When the reaction O-H* + Hf(NMe2)4 → O-Hf(NMe2)3* + HNMe2 (Hf(NMe2)4 = tetrakis(dimethylamido)hafnium) at a full inhibitor layer of 1,2,4-triazole (bound by triazole + OH* → C2H2N3* + H2O; 3.4 per nm²), less one molecule per cell, on OH-terminated amorphous SiO2 (4.1 OH nm⁻²) (1.45 nm² cell, gas at 10 Pa) is calculated with transition-state theory on rev-vdW-DF2//r2SCAN+rVV10 (remark: not checked against measurements; from a constrained structure, not a true saddle; one patch of a glass that a learned potential made; the slab has a lower form; with estimated vibrations), the log10 of the net rate per site in s⁻¹, ignoring competing reactions (150 °C) is 4.1, the log10 of the net rate per site in s⁻¹, ignoring competing reactions (250 °C) is 4.1 and the log10 of the net rate per site in s⁻¹, ignoring competing reactions (350 °C) is 3.5.